Calculated properties

GGA-PBEsol predicts that MgCd2HgSe4 (space group No. 25) has a heat of formation of -0.6 eV per atom.
PET-OMAD-S (machine-learned potential) predicts that LiBa2NTe (space group No. 123) has a heat of formation of -0.9 eV per atom.
r2SCAN+D3(BJ)-ATM gives SrCaSSe (space group No. 160) a heat of formation of -2.5 eV per atom.
r²SCAN predicts that Ti3Pt4 (space group No. 139) has a heat of formation of -0.9 eV per atom.
PET-MAD-S 1.6 (machine-learned potential) gives RbBa2TlI6 (space group R3) a heat of formation of -1.9 eV per atom.
LDA predicts that YPdAs (space group No. 187) has a heat of formation of -1.2 eV per atom.
RPA@r2SCAN predicts that Cr3PtN (space group No. 221) (remark: not the ground state; doubtful) has a heat of formation of -0.4 eV per atom.
GGA-PBEsol predicts that Sc3Rh2Ag (space group No. 123) has a heat of formation of -0.8 eV per atom.